First-principles data

- Ti3Ga5 in Pmmm: WC density of electronic states g(E) within roughly 0.2 eV on either side of the Fermi level 0.539 states/eV per atom
- Ge2N2O in Imm2, +2% biaxial strain in the (100) plane: LDA directionally averaged hole effective mass (harmonic mean) 1.388 m_e, strain energy 6.356 meV per atom, average in-plane normal stress (+ tensile, − compressive) 3.828 GPa
- Zn₇S₅SeTe in No. 160: LDA density of electronic states g(E) within roughly 0.4 eV on either side of the Fermi level 0.138 states/eV per atom
- Ag5CoSn2 in R3m: AM05 density of electronic states g(E) within roughly 0.2 eV on either side of the Fermi level 0.494 states/eV per atom, spin polarization ratio near the Fermi energy -27.58 %, highest spin moment of any atom 0.924 μ_B
- WCo₂Zn in No. 123: SevenNet-l3i5 (machine-learned potential) (remark: doubtful: it relaxed to a cell whose proportions differ from the given one's by over 8%) GH 80.25 GPa, E_VRH 219.9 GPa, elastic stiffness coefficient c11 453.4 GPa, elastic stiffness coefficient c12 192.9 GPa, elastic stiffness coefficient c13 223.5 GPa, elastic stiffness coefficient c33 356.3 GPa
- NbNi₅ in No. 12: PBEsol density of electronic states g(E) within roughly 0.2 eV on either side of the Fermi level 0.812 states/eV per atom
- Sb₅GaP₅As in No. 25: LDA density of electronic states g(E) within roughly 0.4 eV on either side of the Fermi level 0.381 states/eV per atom
- CaCu in No. 194, on the lattice of SrCu: PBEsol elastic stiffness coefficient c33 10.49 GPa, elastic stiffness coefficient c44 3.90 GPa, Voigt-Reuss-Hill Poisson ratio ν_VRH 0.207, longitudinal wave velocity of the polycrystalline aggregate 2.817 km s⁻¹, transverse sound velocity vt of the polycrystalline aggregate 1.712 km s⁻¹, θD from the mean sound velocity 181.7 K